First-principles data

At the r²SCAN+rVV10 level, the reaction O-H* + hexyne → O-(hexyne·H)* (hexyne = 3-hexyne) on methylated a-SiO₂ slab modeling SiOCH, bearing 2.8 Si-CH₃ groups and 1.4 OH groups per nm² (1.45 nm² supercell) (remark: one patch of a glass that a learned potential made; the slab may have a lower form) shows a Bader net atomic charge of the reacting O at the saddle point of -1.51 e and a Bader net atomic charge of the reacting H at the saddle point of 0.37 e.
At the r²SCAN+rVV10 level, the reaction O-H* + PCl3 → O-PCl2* + HCl on amorphous Al2O3 with 7.2 OH per nm² (1.11 nm² cell) (remark: one patch of a glass that a learned potential made; other bonds change too; the slab has a lower form) shows a Bader net atomic charge of the reacting O at the saddle point of -1.37 e, a Bader net atomic charge of the reacting H at the saddle point of 0.62 e, a Bader net atomic charge of the reacting P at the saddle point of 1.43 e and a Bader net atomic charge of the reacting Cl at the saddle point of -0.53 e.
At the r²SCAN+rVV10 level, the reaction Hf(NMe2)4 → HfC8H24N4(H)* (in which the surface's O-H bond parts, with what it took from the surface in brackets; Hf(NMe2)4 = tetrakis(dimethylamido)hafnium) at a full inhibitor layer of butylphosphonic acid (bound by BuPO3H2 + OH* → PC4H10O3* + H2O; 3.3 per nm²) on amorphous HfO₂ with 6.7 OH/nm² (1.19 nm² supercell) (remark: an unconfirmed saddle; one patch of a glass that a learned potential made) shows a Bader net atomic charge of the reacting O at the saddle point of -1.28 e, a Bader net atomic charge of the reacting H at the saddle point of 0.57 e and a Bader net atomic charge of the reacting N at the saddle point of -1.18 e.